Calculated properties

compound	case	functional	remark	acceptor ionization energy (0/-1) [eV]	pressure coefficient of the (0/-1) charge transition level with respect to the valence band edge [meV/GPa]	pressure coefficient of the energy separation from the (0/-1) level up to the CBM [meV/GPa]
monoclinic hafnium oxide	(V_O + Lu_Hf) complex, charge-state-specific ground-state geometry	DFT-r2SCAN	its two charges lie on unlike sites or axes; not checked against measurements	3.78	7	-1